First-principles data

When monoclinic Cd7SeSTe5 (space group Cm, no. 8) (in the Hg7SeSTe5 lattice) is calculated with DFT (LDA), the hole mass (harmonic mean over directions) is 0.111 m_e.
When rhombohedral ScInO3 (space group R32, no. 155) is calculated with vdW-DF-cx (remark: doubtful), the hole mass (harmonic mean over directions) is 1.394 m_e.
When orthorhombic ordered AgCl0.6I0.4 (space group Immm, no. 71) ((001)-plane biaxial strain: +2%) is calculated with GFN1-xTB (tight binding) (remark: doubtful), the hole mass (harmonic mean over directions) is 0.637 m_e.
When CaPbZr2O6 (space group Amm2) is calculated with DFT-PBE, the hole mass (harmonic mean over directions) is 0.720 m_e.
When SnHfO3 (space group R-3) (+3% biaxial strain in the (0001) plane) is calculated with DFT (LDA) (remark: doubtful: it relaxed to a cell whose proportions differ from the given one's by over 8%), the hole mass (harmonic mean over directions) is 0.729 m_e, the energy relative to the unstrained cell is 17.26 meV/atom and the mean in-plane stress, positive in tension is 5.770 GPa.
We ran DFT-PBEsol on monoclinic ScGaO3 (space group C2/m, no. 12) (remark: doubtful) and found that its hole mass (harmonic mean over directions) is 1.991 m_e.
When monoclinic Ga3Al3As5Sb (space group Cm, no. 8) ((001) in-plane biaxial strain of +2%, no out-of-plane cell relaxation) is calculated with DFT-PBE (remark: doubtful: the gap is so narrow that the bands may be inverted), the hole mass (harmonic mean over directions) is 0.075 m_e.
We ran PBE+D3(BJ) on Hf2Zr2SnS10 (space group P-3m1) (+1.5% biaxial strain in the (0001) plane, other dimensions held) and found that its hole mass (harmonic mean over directions) is 0.701 m_e, its energy relative to the unstrained cell is 4.576 meV/atom and its mean in-plane stress, positive in tension is 2.384 GPa.
We ran DFT (LDA) on antiperovskite Na3OCl ((111) in-plane biaxial strain of +2%, no out-of-plane cell relaxation) and found that its hole mass (harmonic mean over directions) is 1.643 m_e, its energy relative to the unstrained cell is 3.728 meV/atom and its mean in-plane stress, positive in tension is 1.693 GPa.
We ran revPBE+D3(BJ) on P-AuBr (-2.25% strain along [100], no Poisson relaxation) and found that its hole mass (harmonic mean over directions) is 0.726 m_e.
We ran DFT-PBE on orthorhombic ordered Ge0.4Sn0.6O2 (space group Cmmm, no. 65) and found that its hole mass (harmonic mean over directions) is 1.550 m_e, its shear modulus (Hill average) is 94.65 GPa and its Young's modulus (Hill average) is 242.2 GPa.
When rhombohedral double perovskite Ba2BiTaO6 ((0001)-plane biaxial strain: +1.6%) is calculated with DFT-PBE (remark: doubtful), the hole mass (harmonic mean over directions) is 0.448 m_e.
When monoclinic ordered GeS0.5Se0.5 (space group P21/c, no. 14) is calculated with DFT-PBEsol, the hole mass (harmonic mean over directions) is 1.100 m_e.
When high quartz (SiO2) ((0001)-plane biaxial strain: -1%) is calculated with GLLB-SC (remark: doubtful), the hole mass (harmonic mean over directions) is 3.108 m_e.
We ran DFT-PBEsol on Mg2SeTe (space group Pmn21) (remark: doubtful) and found that its hole mass (harmonic mean over directions) is 0.501 m_e.
When trigonal MgCdZn4O6 (space group P3m1, no. 156) (ε_[1-100] = +1.5%, uniaxial) is calculated with DFT-PBEsol (remark: doubtful: the gap is so narrow that the bands may be inverted), the hole mass (harmonic mean over directions) is 0.532 m_e.
We ran GFN1-xTB (tight binding) on trigonal ordered W0.5Mo0.5SSe (space group P-3m1, no. 164) (ε_[1-100] = +0.5%, uniaxial) (remark: doubtful: it relaxed to a cell whose proportions differ from the given one's by over 8%) and found that its hole mass (harmonic mean over directions) is 0.945 m_e, its energy relative to the unstrained cell is 0.226 meV/atom and its uniaxial stress, positive in tension is 0.778 GPa.
We ran PBE+D3 on AgInSTe (space group I212121) and found that its hole mass (harmonic mean over directions) is 0.164 m_e, its shear modulus (Hill average) is 11.71 GPa and its Young's modulus (Hill average) is 32.53 GPa.
When SnSi5C4Ge2 (space group R3) is calculated with DFT-r2SCAN, the hole mass (harmonic mean over directions) is 0.396 m_e.
When monoclinic ordered CdS0.5Se0.5 (space group Cm, no. 8) ((100)-plane biaxial strain: +1%) is calculated with RPBE, the hole mass (harmonic mean over directions) is 0.286 m_e.
When BaSrZr2O6 (space group Amm2) is calculated with revPBE (remark: doubtful), the hole mass (harmonic mean over directions) is 1.336 m_e.
We ran DFT-PBE on a sheet of Bi2S3 (+1.5% uniaxial strain along a shortest lattice vector) (remark: doubtful) and found that its hole mass (harmonic mean over directions) is 1.186 m_e.
When monoclinic LaLuTa2O8 (space group P2, no. 3) is calculated with mBJ (remark: doubtful), the hole mass (harmonic mean over directions) is 5.046 m_e.
When tetragonal ordered MgTe0.5S0.5 (space group P-4m2, no. 115) is calculated with DFT-PBE (remark: doubtful), the hole mass (harmonic mean over directions) is 0.602 m_e.
When rhombohedral Sc2LaAlO6 (space group R3, no. 146) is calculated with DFT (LDA), the hole mass (harmonic mean over directions) is 2.059 m_e.
When Na2CO3 (space group C2/m) (-0.75% biaxial strain in the (001) plane) is calculated with PBEsol+D3(BJ) (remark: doubtful), the hole mass (harmonic mean over directions) is 2.750 m_e.
We ran RPBE on cubic double perovskite ScPb2TaO6 (remark: doubtful) and found that its hole mass (harmonic mean over directions) is 0.797 m_e.
When monoclinic MgZn6O7 (space group Cm, no. 8) ((001)-plane biaxial strain: +1%) is calculated with DFT-PBE, the hole mass (harmonic mean over directions) is 0.546 m_e, the energy relative to the unstrained cell is 0.973 meV/atom and the mean in-plane stress, positive in tension is 1.387 GPa.
When orthorhombic ordered W0.75Mo0.25O3 (space group Pmm2, no. 25) is calculated with DFT-PBEsol (remark: doubtful), the hole mass (harmonic mean over directions) is 1.659 m_e.
We ran vdW-DF-cx on monoclinic HfO2 (space group P21/c) (+3% uniaxial strain along [010]) and found that its hole mass (harmonic mean over directions) is 2.946 m_e.
We ran PBE+D3(BJ) on rhombohedral ordered Cs0.25K0.75Cl (space group R-3m, no. 166) (ε_[11-20] = -1.6%, uniaxial) and found that its hole mass (harmonic mean over directions) is 1.863 m_e.
When LiBiV4O12 (space group P-1) (at 5 GPa) is calculated with LAK, the hole mass (harmonic mean over directions) is 0.942 m_e.